Simulation summary

Compound; Symmetry; Case; Theory; Remark; Energy of formation [eV]
barium bismuth oxide (Ba5Bi3O); Fmmm; neutral point defect V_O, 36-atom cell, from the pure elements; MACE-MPA-0 (machine-learned potential); doubtful; 5.18
magnesium rhodium boride (MgRh3B); Amm2; neutral point defect Mg_Rh (14-fold site), 30-atom cell, from the pure elements; GGA-PBEsol; -; 0.79